Simulation summary

At the r²SCAN+rVV10//rev-vdW-DF2 level, the reaction Ir(CH2CHCH2)* → Ir* + CH2CHCH2* on Si-terminated IrSi(011) (axes b < a < c) precovered with 15.3 Si per nm² (1.57 nm² cell) (remark: the same calculation in rev-vdW-DF2 missed its lab check on clean surfaces' barriers; the surface itself rearranges; an adsorbed state may be short-lived; the layer is metastable; no saddle was found on the path) shows a barrier along the proposed path, relative to the adsorbed reactant of 0.72 eV and a highest energy on the proposed pathway, referenced to products adsorbed on separate slabs of 0.37 eV.
According to PBEsol, the band of the Mo-O stretch of O bonded to Mo and two Ti (one mode per cell) at the reacting site before the step MoO2Cl* → MoO2* + Cl* (earlier: MoO2Cl2 dissociates at its bond to Cl) on pristine anatase TiO2(101) surface (lateral cell size 1.2 nm²) has an average bond length for the stretching mode of 1.816 Å.
According to r²SCAN, near-interface Si dangling bond (N3 backbonds) + CH3, Si3N4 on polar GaN (1.0 Å deep in a-Si3N4 on N-face GaN (000-1), interface 2) (remark: one site in one model; the site was built around H, so may be tight; a lower structure may be missing; not checked against measurements) has a BE relative to a free CH3 radical (positive = bound), charge state 0 initial and final of 2.57 eV, an energy released on binding a free CH3 radical, EF at the VBM of GaN of 0.20 eV, a binding energy relative to an isolated CH3 radical (positive if bound), EF at the middle of the GaN gap of 1.38 eV and a binding energy (positive if bound) relative to a free CH3 radical, Fermi level at the CBM of GaN of 2.56 eV.
According to r²SCAN, an interstitial hydrogen atom in cadmium telluride (CdTe) (charge -1, atom: Cd with 1 H at 1.95 Å, 4 Te at 2.84 to 3.33 Å and 1 Cd at 3.35 Å, 2.0 Å from the defect) has a QTAIM atomic charge of Cd in the ground state of 0.66 e and a defect-induced change in the Bader charge on cadmium of 0.06 e.
At the binary-encounter-Bethe (BEB) theory on Hartree-Fock orbitals with an ωB97M-V threshold level, gaseous CaMe2 (name: dimethylcalcium) (remark: this method missed its lab check) shows a total electron-impact ionization cross section at the peak of 11.3 Å².
At the r²SCAN on HSE06 geometries level, interstitial Ir in wurtzite GaN (space group P63mc) (charge 0, spin 1/2, about Cs symmetry, nucleus: Ir with 3 N at 1.99 to 2.44 Å and 5 Ga at 2.21 to 2.58 Å, part of the defect and with the most spin) shows a Voronoi atomic spin population ρ of 0.471 electrons.
According to r²SCAN+rVV10//rev-vdW-DF2, SiClI2* → SiI2* + Cl* on Si-terminated HfSi(210) (b < c < a) (remark: not checked against measurements) has an energy of reaction with all species adsorbed separately of -0.47 eV.
At the ωB97X-D3(BJ) level, the gas-phase insertion MoHCp(CO)3 + SiCl2 → Mo(SiHCl2)Cp(CO)3 shows a first reactant's reacting Mo–H bond length of 1.70 Å, a MBO of the reacting Mo–H bond in reactant 1 of 0.72 and a Hirshfeld stockholder charge of the first reactant's molybdenum atom of 0.30 e.
According to r²SCAN+rVV10, the band of the Si-O stretch of O bonded to Mo and Si (mixed with the Mo-O stretch of O bonded to Mo and Si; one mode per cell) at the reacting site before the step O-H* + O-MoO2Cl* → (O)2MoO2* + HCl (earlier: MoO2Cl2 binds at O-H and loses Cl as HCl) on fully passivated Si(100)-2×1 with one OH on each dimer atom along one side of the row and one H on each along the other (lateral cell size 1.2 nm²) (remark: not checked against measurements) has an infrared intensity per cell for polarization perpendicular to the surface of 0.3 km/mol.
At the LAK on r²SCAN geometries level, a Ga atom (bonded to 4 O; 2.97 Å from the defect) at an O vacancy holding one H (charge +1; as H on metal; the missing O was bonded to 3 In and 1 Zn; nearest metals In at 2.0 Å, Zn at 2.0 Å, In at 2.3 Å, In at 2.4 Å and Ga at 3.2 Å) in amorphous InGaZnO_x (In/Ga/Zn molar ratio 2/1/1) (remark: such values missed their lab check; a learned potential made the glass; the sign means little, as η is near 1) shows a C_Q(⁷¹Ga) of -14.9 MHz.
According to rev-vdW-DF2, the band of the torsion of OH bonded to Hf (one mode per cell) at the reacting site before the step Hf-O-H* + Ti(OMe)4 → Hf-O-Ti(OMe)3* + MeOH (earlier: HfCl4 binds at O-H and loses Cl as HCl, then H2O replaces the grafted group's Cl with OH, releasing HCl (three times)) on (101) surface of α-cristobalite SiO2 with 4.9 Q³ silanols/nm² (lateral cell size 1.6 nm²) (remark: not checked against measurements; less sure, as it couples to atoms that were held) has an infrared intensity per cell for polarization perpendicular to the surface of 18 km/mol.
According to r²SCAN, a Ga atom (bonded to 5 O; 3.91 Å from the defect) at an O vacancy holding one H (charge +1; as H on metal; the missing O was bonded to 2 In and 2 Ga; nearest metals Ga at 2.0 Å, In at 2.0 Å, In at 2.2 Å, Ga at 2.5 Å and Ga at 3.7 Å) in amorphous In-Ga oxide (In:Ga = 2:1) (remark: such values missed their lab check; a learned potential made the glass) has a C_Q(⁷¹Ga) of 13.8 MHz and an electric field gradient asymmetry parameter of 0.55.
According to r²SCAN+rVV10 on rescaled rev-vdW-DF2 geometries, atomic C on the Ni-terminated δ-Ni2Si(100) surface (lattice setting b < a < c, 1.9 × 10¹⁴ C atoms/cm², preferred site) (remark: the same calculation in rev-vdW-DF2 missed its lab check on pure metals; the clean slab may be magnetic) has an adsorption energy E_ads of C referenced to CH4(g) − 2 H2(g) (negative when exothermic) of 2.63 eV.
According to PBE0-D3(BJ)/SMD//B3LYP-D4, the oxidation of the Al–As bond in the AlAs cluster model Al(OH)2(H2O)-AsH2 by Br2 in aqueous solution (+3 explicit H₂O, c(etchant) = 1 mol/L, stepwise oxidation, alternative to the most favorable path found) (remark: this method missed its lab check; rough, as a constrained structure stands in for a saddle; the metal has fewer neighbors than in many solids, so may react far more easily than its film; the metal may hold too few waters; ωB97M-V's barriers on metals are below measured ones) has a Gibbs energy of activation at 25 °C taken as the largest increase from the reactants or any preceding minimum of 4.8 kJ/mol.
According to LAK on r²SCAN geometries, a Ga atom (bonded to 4 O; 3.72 Å from the defect) at an O vacancy (charge 0; the missing O was bonded to 3 Ga; nearest metals Ga at 1.5 Å, Ga at 1.6 Å, Ga at 2.3 Å, Ga at 3.4 Å and Ga at 3.4 Å) in gallium zinc oxide (amorphous, 5 Ga per 1 Zn) (remark: such values missed their lab check; a learned potential made the glass) has a C_Q(⁷¹Ga) of 8.4 MHz.
At the transition-state theory on PBEsol level, a single Zn adatom at an A step (with a square microfacet) of Hf(0001) (remark: the same calculation in r2SCAN+rVV10 missed its lab check on barriers; only a scale, as the barrier is under 3 kT) shows an intralayer hop rate per path on the terrace, 400 °C of 1.7e+11 s⁻¹.
At the optB86b-vdW on r²SCAN geometries level, solute Mg atoms in iridium oxide (IrO2) (space group P42/mnm, No. 136) (chemical potentials bounded by the elemental phases or spontaneous vacancy formation, competing compounds not considered) (remark: the same calculation in r2SCAN missed its lab check; this route is in doubt) shows an equilibrium Ea for Ir-vacancy-assisted diffusion from the ground-state site, Ir-rich of 7.90 eV and an activation energy for Ir-vacancy-mediated diffusion at equilibrium under O-rich conditions, referenced to the most stable site of 5.06 eV.
According to LC-ωPBE-D3(BJ)/SMD//B3LYP-D4, the aqueous cleavage of the Si-H bond of SiH-H on an edge of a ten-atom cage cut from silicon and capped with H, as on a (100) face (a cluster model of silicon) by NH2O⁻ (3 further explicit waters, etchant at 1 mol/L, associative path) (remark: this method missed its lab check; the change with temperature is unreliable) has a log10 of the Eyring rate constant per bond (s⁻¹) at 80 °C and 1 M etchant of 1.3.
At the DD-PBE0 on HSE06 geometries level, a calcium atom occupying an aluminum lattice site neighboring a magnesium atom occupying an aluminum lattice site in aluminum nitride (AlN) (charge 0, spin 1, about Cs symmetry, nucleus: Ca with 4 N at 2.18 to 2.25 Å, part of the defect, 2.22 Å from the atom with the most spin) (remark: the ground state is unsure; the isotropic part lacks core polarization) shows an A_iso(⁴³Ca) of -22.4 MHz and an anisotropic ⁴³Ca hyperfine constant b (A∥ = a + 2b) of -3.51 MHz.
According to HSE06, an O vacancy with added Cl near the interface of orthorhombic Hf0.5Zr0.5O2(100) on amorphous Al2O3 (0.7 Å into the amorphous Al2O3 from interface 1) (remark: one site in one model; a lower structure may be missing; not checked against measurements) has a binding energy (positive if bound) relative to a free Cl atom (Fermi level at the VBM of orthorhombic Hf0.5Zr0.5O2) of -1.52 eV and a binding energy (positive if bound) relative to a free Cl atom (Fermi level at mid-gap of orthorhombic Hf0.5Zr0.5O2) of 1.27 eV.
According to rev-vdW-DF2, Co(CH2CHCH2)(CO)3/CoSi2(111) (Si termination, N(CH3)2 precoverage 2.7 nm⁻²) (simulation cell of 1.49 nm² in the surface plane) has a longest cobalt-carbon bond length in the adsorbate of 2.10 Å, a C–C bond length in the adsorbate of 1.42 Å and a longest carbon-oxygen bond length in the adsorbate of 1.16 Å.
At the LAK on r²SCAN geometries level, an O atom (bonded to 2 Ga and 1 Zn; 2.98 Å from the defect) at an O vacancy holding one H (charge +1; as H on metal; the missing O was bonded to 2 Ga and 1 Zn; nearest metals Ga at 1.6 Å, Zn at 2.4 Å, Ga at 2.4 Å, Ga at 3.1 Å and Ga at 3.1 Å) in gallium zinc oxide (amorphous, 2 Ga per 1 Zn) (remark: such values missed their lab check; a learned potential made the glass) shows a ¹⁷O NMR quadrupolar coupling parameter C_Q of 4.45 MHz.
At the PBEsol on HSE06 geometries level, a magnesium atom occupying a hafnium lattice site neighboring a nitrogen atom occupying an oxygen lattice site in monoclinic hafnia (space group P21/c, No. 14) (charge 0, spin 1/2, on the O site with 3 Hf at a mean 2.08 Å, about C1 symmetry, nucleus: Hf with 6 O at 2.04 to 2.27 Å and 1 N at 2.24 Å, 2.24 Å from the atom with the most spin) (remark: the isotropic part lacks core polarization) shows an A_iso(¹⁷⁷Hf) of -18.6 MHz and an axial part (A∥ − A_iso)/2 of the ¹⁷⁷Hf hyperfine tensor of -0.59 MHz.
At the harmonic transition-state theory on r²SCAN+rVV10//rev-vdW-DF2 level, the loss of one O atom from adsorbed MoO2I2 to the Mo(110) surface, leaving MoOI2* and O*, at an aluminum precoverage of 14.3 atoms per nm² (simulation cell of 1.12 nm² in the surface plane) (remark: the same calculation in rev-vdW-DF2 missed its lab check on clean surfaces' barriers; may be too fast, as any rise to the separated fragments isn't counted) shows a log10 γ at 300 °C, γ = reaction probability per gas-surface collision of 0.0.
At the r²SCAN+rVV10//rev-vdW-DF2 level, the CHOH adsorbate on Ir(111) precovered with acetylacetonate (acac) at an areal density of 1.9 nm⁻² (1.61 nm² cell, acac: acetylacetonate) (remark: the same calculation in rev-vdW-DF2 missed its lab check on clean surfaces; the clean surface's cell may differ in width) shows a ΔΔE_ads vs. clean surface (positive = weaker binding) of -0.07 eV.
At the rev-vdW-DF2 level, CH2 adsorbed on Si-terminated MnP-structured RhSi(011) (b < a < c) precovered with 12.6 Si nm⁻² (simulation cell of 1.58 nm² in the surface plane) (remark: this method missed its lab check on clean surfaces; the search may have missed a lower arrangement of the layer) shows a ΔE_form (ref. CH4(g) and H2(g)) of 0.18 eV and a ΔΔE_ads vs. clean surface (positive = weaker binding) of -0.73 eV.
At the r²SCAN level, a Zn atom (bonded to 4 O; 2.74 Å from the defect) at an O vacancy holding two H (charge +2; as one H on metal and a hydroxyl; the missing O was bonded to 2 In and 1 Zn; nearest metals Zn at 1.9 Å, In at 2.3 Å, In at 2.5 Å, Zn at 2.7 Å and In at 3.4 Å) in amorphous In-Zn oxide (In:Zn = 5:1) (remark: not checked against measurements; a learned potential made the glass; without the cell's charged background, about 0.2 eV higher per unit of positive charge; with the core hole its sign may differ) shows a ΔEB(Zn 1s, initial state) with respect to the pristine-film Zn average of -0.18 eV and an initial-state ΔBE(Zn 1s) vs. the same atom without the defect of -0.07 eV.
According to rev-vdW-DF2, Al(Me-amd)I adsorbed on Al/Cu-terminated θ-CuAl2(101) (Me-amd: N,N'-dimethylacetamidinate) has a shortest Al–Cu bond length between adsorbate and surface of 2.33 Å, a shortest Al(adsorbate)–Al(surface) bond length of 2.90 Å, a shortest N–Al bond length between adsorbate and surface of 2.08 Å, a longest aluminum-nitrogen bond length in the adsorbate of 2.06 Å, a longest carbon-nitrogen bond length in the adsorbate of 1.48 Å and an internal Al-C bond length of the adsorbate of 2.45 Å.
According to PBE0-D3(BJ)//ωB97X-D3(BJ), the pre-reaction complex of the gas-phase ligand exchange TaH2Cl3 + BH3 → TaH3Cl2 + BH2Cl (spin multiplicity 1) (remark: not checked against measurements) has a ΔH(298 K) relative to separated reactants of -191.0 kJ/mol.
According to r²SCAN, a Zn atom (bonded to 4 O; 2.48 Å from the defect) at interstitial H (charge -1; as a hydroxyl; nearest metals Zn at 2.3 Å, Zn at 2.4 Å, Zn at 2.5 Å, Zn at 2.5 Å and Zn at 2.5 Å) in amorphous In-Zn oxide (In:Zn = 1:3) (remark: such values missed their lab check; a learned potential made the glass; it may ionize in a larger cell; metals trap two of the electrons, and in HSE06 such forms are almost never as stable as charge +1) has a ⁶⁷Zn NMR quadrupolar coupling parameter C_Q of 18.1 MHz and an electric field gradient asymmetry parameter of 0.15.
At the rev-vdW-DF2//r²SCAN+rVV10 level, the etch reaction 1/2 Ga2O3(s) + 3 HCl(g) + 2 NMe3(g) → GaCl3(NMe3)2(g) + 1.5 H2O(g) of crystalline Ga2O3 (space group C2/m) (remark: only r2SCAN+rVV10 has a lab check's verdict) shows an overall reaction energy, normalized per atom removed of -2.36 eV.
At the harmonic transition-state theory on rev-vdW-DF2 level, the reaction cyclo[C(O)CHCH2CHCHCHCHCH]* → cyclo[CCHCH2CHCHCHCHCH]* + O* on Rh(100) (remark: this method missed its lab check on barriers) shows a log10(k1/s⁻¹), forward step, T = 200 °C of -0.7, a log10(k1/s⁻¹), forward step, T = 300 °C of 1.8, a log10(k1/s⁻¹), forward step, T = 400 °C of 3.5 and a log₁₀(k_−1/s⁻¹), reverse step, per site with θ = 1 for each reacting adsorbate, T = 300 °C of 4.3.